CdAlSbSe in R3m, n-type carriers by r²SCAN with spin–orbit coupling (remark: The undoped crystal's own electrons and holes change the coefficient by 10 μV/K or more up to 10¹⁸ per cm³ at 900 K, and the second set's often at heavier doping and lower temperature too. Those values hang on the gap, and on giving electrons and holes the same relaxation time. r2SCAN usually makes a gap too narrow. HSE06 gives these bands a gap of 1.06 eV) -> S (300 K, doping 1e+18 cm⁻³) -237 μV K⁻¹, S (300 K, doping 1e+19 cm⁻³) -86 μV K⁻¹, S (300 K, doping 1e+20 cm⁻³) -25 μV K⁻¹
CuFeCr4Se4S4 in F-43m, at 300 K by r2SCAN -> phonon frequency below which 50% of the heat is carried for a grain size of 100 nm 61 cm⁻¹, phonon frequency below which 90% of the heat is carried for a grain size of 100 nm 122 cm⁻¹